Simulation summary

compound, symmetry, theory, K0 [GPa]
As2C5Hf6, P-3m1, r²SCAN+rVV10, 204
BaIrO3 (barium iridate), Pnma, r²SCAN, 78
Sc2TaC2Br, P63/mmc, r²SCAN, 135
CoFeN7V5, P3m1, r²SCAN, 290
Al3O6V, C2, r²SCAN+U, 246
Ru2PS3, P21, GGA-PBEsol, 189
L10 CoPt, P4/mmm, r²SCAN, 230
TiSi (titanium monosilicide), Pnma, r²SCAN, 154
AgPbRu2O7, Imma, GGA-PBEsol, 177
Be13Th, Fm-3c, r²SCAN, 120
ordered W2Ge0.5Si2.5, Pmma, r²SCAN, 236
Sn2Se3 (tin sesquiselenide), C2/m, r²SCAN+rVV10, 42